{"compound": "gaseous LaCp2(hmds)", "system": "hmds: bis(trimethylsilyl)amido", "method": "PBE0-D3(BJ)", "minimum La-C distance from the central atom to a ligand [Å]": 2.819, "maximum centre–ligand La–C bond distance [Å]": 2.834, "d(La-N), centre to ligand [Å]": 2.336, "q(La) of the central atom, IAO [e]": 1.15, "q(La) of the central atom from Bader analysis [e]": 1.95}
{"compound": "gaseous [La(iBu)3]2", "method": "PBE0-D3(BJ)", "minimum La-C distance from the central atom to a ligand [Å]": 2.525, "maximum centre–ligand La–C bond distance [Å]": 2.739, "q(La) of the central atom, IAO [e]": 1.01, "q(La) of the central atom from Bader analysis [e]": 1.82, "separation of the two central atoms [Å]": 2.847}
{"compound": "gaseous LaCp2(iBu)", "method": "PBE0-D3(BJ)", "minimum La-C distance from the central atom to a ligand [Å]": 2.485, "maximum centre–ligand La–C bond distance [Å]": 2.826, "q(La) of the central atom, IAO [e]": 1.08, "q(La) of the central atom from Bader analysis [e]": 1.84}
{"compound": "gaseous LaCp2(OtBu)", "method": "PBE0-D3(BJ)", "minimum La-C distance from the central atom to a ligand [Å]": 2.816, "maximum centre–ligand La–C bond distance [Å]": 2.836, "d(La-O), centre to ligand [Å]": 2.127, "q(La) of the central atom, IAO [e]": 1.20, "q(La) of the central atom from Bader analysis [e]": 1.99}